DFT results

ilmenite-type cadmium titanate(0001) surface
functional: band alignment (HSE06, as a correction to r²SCAN+rVV10)
remark: about 1.0 eV more on a face of like energy
hole barrier height Φ$_{h}$ from CdTe (HSE06, most stable facet): 0.88 eV

BiSb$_{3}$Te$_{3}$ in R$\bar{3}$m
functional: r²SCAN+D4
bulk modulus: 31 GPa

GeMg$_{32}$Si$_{15}$ in Im$\bar{3}$m
functional: r²SCANh
ΔE$_{f}$: -0.22 eV/atom

ammonium tetrafluorogallate (NH$_{4}$GaF$_{4}$) in I4/mcm
functional: DD-r²SCANH with spin-orbit coupling
calculated E$_{g}$: 11.36 eV

14H-SiC in P3m1
functional: derived from a search for surface states (r²SCAN)
remark: may differ on a face or cut of like energy
fraction of the bulk semilocal band gap retained at the surface: 46 %

pyrite-type magnesium ditelluride in Pa$\bar{3}$
functional: r²SCAN+rVV10
crystal density: 5.31 g cm⁻³
formation energy ΔE$_{cp}$ relative to the most competing phases: -30 meV atom⁻¹
cohesion energy: 2.99 eV/atom

TiTa5C6 in C2/m
functional: r2SCAN
volume per atom: 11.0 Å3/atom

InNaSn$_{2}$ in P2$_{1}$2$_{1}$2$_{1}$
functional: r²SCAN+rVV10
ΔE$_{f}$: -0.21 eV/atom

Cu16Mg8Sn7MoTe32 in I-42m
functional: r²SCAN+rVV10
remark: the magnetic order is undecided
net magnetic moment μ: 0.03 Bohr magnetons per atom

AlTe$_{2}$Tl in I4/mcm, temperature: 300, doping: 20
functional: r2SCAN
Fermi surface complexity factor at room temperature for an electron concentration of 10²⁰ cm⁻³: 1.3
peak σS² along the most favorable axis relative to σS² along the least favorable axis at equal n-type doping (300 K): 2.2
complexity factor (p-type, 10²⁰ carriers/cm³, 300 K): 2.2
p-type PF_best/PF_worst at room temperature and the optimal doping for the best axis: 1.4

AgBaInSn$_{2}$ in I4mm
functional: r²SCAN+rVV10
ΔE$_{f}$: -0.48 eV/atom

Mg$_{3}$Sc(211) surface in Pm$\bar{3}$m
functional: r2SCAN
vacuum work function: 3.51 eV

Na6ZnZr3Si2O8(PO4)4 in P1
functional: G₀W₀@r²SCAN
calculated E$_{g}$,dir − E$_{g}$ (G0W0, no excitonic effects): 0.03 eV

Ga$_{5}$GdNi in P4/mmm
functional: r2SCAN
highest magnetic moment on any atom: 7.08 Bohr magnetons
volume magnetization μ$_{0M}$: 0.00 T
spin polarization ratio at the Fermi energy (absolute value): 0.00 %
FM stabilisation energy against the most favourable competing order: -18 meV per magnetic atom

C$_{4}$Nb$_{3}$Ta in Cmmm
functional: r2SCAN
crystal density: 9.39 g cm⁻³
formation energy ΔE$_{cp}$ relative to the most competing phases: 13 meV atom⁻¹
cohesion energy: 7.87 eV/atom
DOS at E$_{F}$: 0.33 per eV per atom

Y3Cu4Ge4 in Immm
functional: r2SCAN
volume per atom: 17.5 Å3/atom